Compound, Symmetry, Theory, Remark, Result
Au₂CuTi, #123, mBEEF, -, formation energy from the elements -0.37 eV per atom
La2Te2S, R-3m, HSE06+D3(BJ), without LO-TO splitting, ω_max(Γ) 219 cm-1
GaAl4As3Sb2, R3m, PET-OMAD-S (machine-learned potential), -, "lowest optical phonon frequency at Γ (imaginary shown as negative) 38.74 cm-1; average lattice thermal conductivity at 300 K 23.76 W/mK; in-plane (⊥ c) lattice thermal conductivity at 300 K 28.23 W/mK; mean phonon thermal conductivity κph at 300 K, excluding phonon-isotope scattering 24.05 W/mK"
B₄Ba₂CoIr₂Rh, #21, HSEsol, -, V/N 16.6 Å³ per atom